Computed values

formula & system & functional & computed energy gap [eV] \\
\hline
HfP$_2$Y & (11$\bar{2}$0) surface slab, with a thickness of about 8 Å, orientation given in the ordered crystal's own axes & hybrid DFT (HSE06) & 0.00 \\